Within r2SCAN+rVV10, an MFM capacitor at V = 0 (film: Pca21 ZrO2 (111), both electrodes: Ru (0001)) (8 cation planes thick, hcp Ru strained to fit the film, abrupt single-domain model, polarization counted from cubic fluorite, at the interface that the polarization points toward) (remark: not checked against measurements) is found to have a 2D density of O(film)···Ru(electrode) close contacts of 6.6 per nm², a minimum distance between O in the film and Ru in the electrode of 2.03 Å, an average length of interfacial contacts between O atoms of the film and Ru atoms of the electrode of 2.08 Å, a 2D density of Zr(film)···Ru(electrode) close contacts of 30.6 per nm², a minimum distance between Zr in the film and Ru in the electrode of 2.96 Å and an average length of interfacial contacts between Zr atoms of the film and Ru atoms of the electrode of 3.36 Å.